Q: What does PBEsol give for rhombohedral InAlN$_2$ [R$\bar{3}$m] (-1% biaxial strain parallel to (0001))?
A: The out-of-plane strain ε$_⊥$ for the (0001) orientation is 0.407 %.

Q: What does PBEsol give for wurtzite BeO [P63mc] (-0.5% biaxial strain in the (0001) plane)?
A: The out-of-plane strain ε$_⊥$ for the (0001) orientation is 0.191 %.